Simulation summary

Compound, Symmetry, Case, experiment, Theory, Remark, Electron effective mass [m_e]
Al2SeTe, R3m, -, -, PBE+D3(BJ), doubtful, 0.39
BiNbO4, P-4m2, -, -, DFT-PBE, doubtful, 0.73
orthorhombic tridymite (O2Si), C2221, -, "O2Si (amorphous): electron mass 0.5 m_e (film, tunnelling effective mass, thermally grown thin oxide, Fowler-Nordheim tunnelling)", DFT (r2SCAN), -, 0.55
CrMoO6, P21/m, -2.25% (001) biaxial strain, -, AM05, -, 1.21
rock-salt SrS, Fm-3m, +1% uniaxial strain along [001], -, LAK, doubtful, 0.44
WSSe, -, "sheet, +1% uniaxial strain along a shortest lattice vector", -, DFT (r2SCAN), -, 0.30
Al2O6ScY, R32, -, -, DFT-PBEsol, -, 3.09
wurtzite MgTe, -, "uniaxial [1-100] strain of +3%, laterally clamped", -, DFT-PBEsol, -, 0.16
LaBi2FeO6, R3, at 15 GPa, -, DFT-PBEsol, doubtful, 3.98
AlNbO8Zr2, I-4, -, -, DFT (r2SCAN), -, 1.43
Ga8Se7Te, P3m1, -2.4% (0001) biaxial strain, -, PBE+D3(BJ), -, 0.34
O4SiSn, F-43m, -, -, DFT-PBE, -, 0.48
Sr2ZrTiO6, Pmm2, at 6 GPa, -, DFT-PBEsol, -, 1.38
O6PbSrTi2, I-42m, -, -, DFT (r2SCAN), doubtful, 0.67
Al3B2N6Y, P3m1, same cell size and shape as InAl3B2N6, -, DFT-PBEsol, -, 1.45
Al3As2Sb, P3m1, -, -, DFT (LDA), doubtful, 0.34
GeN4Si2, Pm, "uniaxial [001] strain of +1.6%, laterally clamped", -, DFT-PBEsol, -, 0.41
AlSe, -, "2D form, uniaxial strain of -0.75% parallel to the shortest primitive vector", -, DFT (LDA), -, 0.35
NaLiS2, P63/mmc, -, -, DFT-PBE, -, 0.39
Nb2O10TaV, Pm, 1.5 GPa, -, PBE+U, -, 1.07
AsLi2O6Sb, R-3, R-3 atomic arrangement with 100% mixed pairs, -, SCAN, -, 0.47
YTaO4, P21/c, -, -, AM05, -, 0.64
O6Pb2SnTi, P4/mmm, -, -, mBJ, doubtful, 0.97
MoSeTe, -, 2D form, -, DFT (r2SCAN), -, 0.56